| Compound | Symmetry | Case | Functional | Mean nearest-neighbour distance [angstrom] | Film thickness t from the outermost nuclear positions [angstrom] | Shortest nearest-neighbor distance [angstrom] |
|---|---|---|---|---|---|---|
| Cu₂GeSe₂Te(100) surface | Imm2 | 4.0 Å slab | DFT-r2SCAN | 2.361 | 2.509 | 2.327 |
| Zr4Zn2S | C2/m | (100) surface, 13.3 Å film | DFT-r2SCAN | 2.513 | 12.19 | 2.428 |